Calculated properties

2×1-reconstructed clean Si(001), reaction SnH4(g) → SnH3* + H* (dissociative adsorption) at the two atoms of one dimer (bare Ge and bare Ge), 2.36 nm² surface cell | transition-state theory on RPBE//r²SCAN+rVV10 (remark: r2SCAN+rVV10 missed its lab check on barriers) | log10 of the number of barrier crossings per second per free site from the gas at 1 Torr, 400 °C: 0.8 | log10 of the number of barrier crossings per second per free site from the gas at 1 Torr, 600 °C: 1.2 | log10 of the number of barrier crossings per second per free site from the gas at 1 Torr, 800 °C: 1.5 | log10 of the number of barrier crossings per second per free site from the gas at 1 Torr, 1000 °C: 1.7
Si(100)-(2×1):H (one H per dimer atom), reaction Si-H* + ZrCl4 → Si-Cl* + ZrHCl3 (ligand's swap with surface hydrogen), 1.18 nm² supercell | transition-state theory on rev-vdW-DF2//r²SCAN+rVV10 (remark: not checked against measurements; the products lie above the transition state) | log10 of the number of barrier crossings per second per free site from the gas at 1 Torr and 100 °C: -7.9 | log10 of the number of barrier crossings per second per free site from the gas at 1 Torr and 200 °C: -6.0 | log10 of the number of barrier crossings per second per free site from the gas at 1 Torr and 300 °C: -4.8 | log10 of the number of barrier crossings per second per free site from the gas at 1 Torr and 400 °C: -4.0 | lg(k/s⁻¹) for passage over the barrier from the adsorbed state at 100 °C: -2.0 | lg(k/s⁻¹) for passage over the barrier from the adsorbed state at 200 °C: 0.9
(101)-oriented SiO2 in the alpha-cristobalite phase with 4.9 surface F atoms per nm², etch step (*O)3SiF + HCl(g) → (*O)2SiClF + *OH (HCl breaking the Si-O back bond), 1.63 nm² surface cell | transition-state theory on HSE06-D3(BJ)//r²SCAN+rVV10 with a CCSD(T) cluster correction (remark: r2SCAN+rVV10 missed its lab check on barriers) | decadic logarithm of the barrier-crossing frequency per vacant site in s⁻¹ from the gas at 1 Torr and 25 °C: -24.1 | decadic logarithm of the barrier-crossing frequency per vacant site in s⁻¹ from the gas at 1 Torr and 250 °C: -12.8 | decadic logarithm of the barrier-crossing frequency per vacant site in s⁻¹ from the gas at 1 Torr and 600 °C: -6.7 | log10 of the rate constant in s⁻¹ for passage from the adsorbed state through the TS at 25 °C: -18.6 | log10 of the rate constant in s⁻¹ for passage from the adsorbed state through the TS at 250 °C: -6.2
4H-SiC(0001), with one OH on each top Si atom, etch step (*C)3Si(OH) + HF(g) → (*C)3SiF + H2O(g) (HF replacing OH), 0.98 nm² cell | transition-state theory on rev-vdW-DF2//r²SCAN+rVV10 (remark: r2SCAN+rVV10 missed its lab check on barriers; on the hexagonally stacked one of this polytype's two terraces) | decadic logarithm of the barrier-crossing frequency per vacant site in s⁻¹ from the gas at 1 Torr and 25 °C: -16.1 | decadic logarithm of the barrier-crossing frequency per vacant site in s⁻¹ from the gas at 1 Torr and 250 °C: -8.4 | decadic logarithm of the barrier-crossing frequency per vacant site in s⁻¹ from the gas at 1 Torr and 600 °C: -4.3 | log10 of the rate constant in s⁻¹ for passage from the adsorbed state through the TS at 25 °C: -13.5 | log10 of the rate constant in s⁻¹ for passage from the adsorbed state through the TS at 250 °C: -2.5 | log10 of the rate constant in s⁻¹ for passage from the adsorbed state through the TS at 600 °C: 3.3